Computed values

Zn0.5625Mg0.4375S0.6875Te0.3125/Zn0.4375Mg0.5625S0.375Se0.625 interface (substrate: ZnSe(110)) / HSE06 + SOC / conduction band offset E_c(Zn0.4375Mg0.5625S0.375Se0.625) − E_c(Zn0.5625Mg0.4375S0.6875Te0.3125) 0.058 eV / valence band offset E_v(Zn0.5625Mg0.4375S0.6875Te0.3125) − E_v(Zn0.4375Mg0.5625S0.375Se0.625) 0.767 eV / calculated band gap of Zn0.5625Mg0.4375S0.6875Te0.3125 2.349 eV / calculated band gap of Zn0.4375Mg0.5625S0.375Se0.625 3.174 eV
YAg(100) (Pm-3m)/LaS(100) (Fm-3m) / r²SCAN+rVV10 / ideal work of separation (W_sep) 1.35 J m⁻² / shortest interatomic distance across the interface 2.73 Å / interfacial contact potential 1.19 eV
Mg2SiO4(100) with a Bi(0001) overlayer / r²SCAN+rVV10 (remark: this method failed a lab check: a work of adhesion's change between two substrates) / separation work 0.39 J m⁻² / W_ad (capped at 2γ_metal) 0.39 J m⁻² / Young's contact angle 75 °
Si(100)–Y3Si5 interface, with O segregation / r2SCAN meta-GGA / interface energy -0.02 J m⁻²
B_Si substitutional impurity at the interface between TiN(111) and 4H-SiC(0001), at a coverage of 0.76 × 10¹⁴ atoms cm⁻² / r2SCAN meta-GGA (remark: the reference site may not be converged; an idealized interface; this method failed its lab check on Si and Ge) / segregation energy referenced to the 4H-SiC interior (negative favours the interface) -0.31 eV
La2Si2O7(001) (P2_1/c)/WN(10-10) (P-6m2) / r²SCAN+rVV10 (remark: this method missed its lab check) / total (electronic + ionic) out-of-plane dielectric constant of the film 10.7
amorphous Sn0.8Lu0.2O1.9/4H-SiC / r²SCAN with hybrid band edges (remark: a learned potential made the glass; this method failed a lab check: barrier for electrons) / conduction band offset (Sn0.8Lu0.2O1.9 minus 4H-SiC) -1.808 eV
β-Ga2O3(100)–Cu2Sb interface / r2SCAN meta-GGA / interface energy 1.25 J m⁻²
AlSb(001)–Mo3Si interface / r²SCAN with HSE06 band edges (remark: this method failed a lab check: a barrier's change between two contacts on one III–V crystal; this method failed a lab check: a barrier's change between two nitrides or other such compounds on Si or Ge) / Schottky barrier height for electrons 0.92 eV / Schottky barrier height for holes 0.65 eV
P63/mmc MnBi(10-10) on Fm-3m LiCl(100) / r²SCAN+rVV10 / shortest interatomic distance across the interface 3.39 Å / interfacial dipole 0.14 eV
Mo(110) on La2O3(0001) (A-type sesquioxide structure) / r²SCAN+rVV10 / interface spacing 1.52 Å
GaN(0001)–ZrNi2Ga interface / r2SCAN meta-GGA / interface energy 0.93 J m⁻²
ZrO2(001) (P4_2/nmc)/MgGeO3(110) (C2/c) / r²SCAN+rVV10 / ideal work of separation (W_sep) 1.55 J m⁻² / shortest interatomic distance across the interface 1.96 Å / interfacial dipole 0.45 eV
CaSnF6(01-12) (R-3)/Zn2SnO4(101) (Imma) [spinel (111)] / r²SCAN+rVV10 / ideal work of separation (W_sep) 0.78 J m⁻² / shortest interatomic distance across the interface 2.02 Å / interfacial dipole 1.91 eV
amorphous Ta0.8Hf0.2O2.06N0.23/4H-SiC / r2SCAN meta-GGA (remark: a learned potential made the glass) / gate insulator density ρ_ins 7.377 g cm⁻³ / electronic dielectric constant of the gate insulator 4.130
O-terminated diamond(110)–PdCu3 interface / r²SCAN with HSE06 band edges (remark: this method failed its lab check) / Schottky barrier height for electrons 3.18 eV / Schottky barrier height for holes 2.12 eV
Ba3Be on amorphous Al2O3 / r2SCAN meta-GGA (remark: a learned potential made the glass) / Φ_m,vac (separated metal slab) 2.291 eV
largely disordered Au3Ir gate electrode on amorphous HfO2, with 4.5 O/nm² at the interface / r²SCAN with HSE06 band edges (remark: a learned potential made the glass; doubtful) / Schottky barrier height for holes 1.605 eV
Pm-3m KZnF3(110) on Pbcn Rh2S3(100) / r²SCAN+rVV10 / ideal work of separation (W_sep) 0.72 J m⁻² / shortest interatomic distance across the interface 2.16 Å / interfacial dipole -0.33 eV
AlGaN (Al content 37.5%)/AlGaN (Al content 25%) interface (substrate: GaN(0001)) / HSE06 + SOC / conduction band offset E_c(Al0.25Ga0.75N) − E_c(Al0.375Ga0.625N) -0.142 eV / calculated band gap of Al0.375Ga0.625N 3.881 eV / calculated band gap of Al0.25Ga0.75N 3.683 eV
Pnna BiNbO4(110) on C2/c LaNbO4(110) / r²SCAN+rVV10 with HSE06 band edges / valence band offset E_v(BiNbO4) − E_v(LaNbO4) 0.07 eV / conduction band offset E_c(BiNbO4) − E_c(LaNbO4) -1.05 eV
Ti6Ge5(010) (Ibam)/InTaO4(110) (P2/c) / r²SCAN+rVV10 (remark: this method failed a lab check: work of separation) / ideal work of separation (W_sep) 2.29 J m⁻²
amorphous Be2Nd2O5/GaN / dielectric-dependent PBE0 (remark: a learned potential made the glass; 4f levels left out) / calculated insulator band gap 5.863 eV
Sb2Te3(0001) (R-3m)/CuI(0001)A (P6_3mc) / r²SCAN+rVV10 / ideal work of separation (W_sep) 0.44 J m⁻² / shortest interatomic distance across the interface 2.56 Å / interfacial dipole -0.81 eV
ScPt on SiGe(001) / r2SCAN meta-GGA / interface energy 0.50 J m⁻²
Hf(10-11) (P6_3/mmc)/Ba2In2O5(100) (Ima2) / r²SCAN+rVV10 (remark: this method failed a lab check: work of separation) / ideal work of separation (W_sep) 4.04 J m⁻²
PtSe2(0001) (P-3m1)/CaCN2(11-20) (R-3m) / r²SCAN+rVV10 / shortest interatomic distance across the interface 3.02 Å / interfacial dipole 0.63 eV
Sr0.5Ca0.5SnO3/Sr0.5Pb0.5ZrO3 interface (substrate: LaScO3(001)) / a dielectric-dependent hybrid + SOC / valence band offset E_v(Sr0.5Ca0.5SnO3) − E_v(Sr0.5Pb0.5ZrO3) -1.576 eV / calculated band gap of Sr0.5Ca0.5SnO3 4.413 eV / calculated band gap of Sr0.5Pb0.5ZrO3 4.166 eV
Sb2Te(0001) (P-3m1) deposited on ZnS(0001)A (P6_3mc) [4H polytype] / r²SCAN+rVV10 with HSE06 band edges (remark: this method failed a lab check: a barrier's change between two metals on one substrate) / Schottky barrier height for electrons 1.42 eV / Schottky barrier height for holes 2.02 eV
Rh3Te2 on GaP(001) / r²SCAN with HSE06 band edges (remark: this method failed its lab check) / Schottky barrier height for electrons 1.78 eV / Schottky barrier height for holes 0.46 eV
Cl in an interfacial interstitial site of the Ge-on-Si0.25Ge0.75(001) heterostructure, at a coverage of 1.59 × 10¹⁴ atoms cm⁻² / HSE06 hybrid DFT (remark: another sort of site lies lower; the alloy is an ordered stand-in) / energy difference, bulk interstitial in Si0.25Ge0.75 minus principal interface site 0.03 eV / energy change on moving from the main interface site to an interstitial site in the interface 0.00 eV / interstitial energy in the germanium interior with respect to the main interface site 0.18 eV
TbHg(110) (Pm-3m)/TiSi2(021) (Cmcm) / r²SCAN+rVV10 / ideal work of separation (W_sep) 2.46 J m⁻² / shortest interatomic distance across the interface 2.58 Å / interfacial contact potential -1.26 eV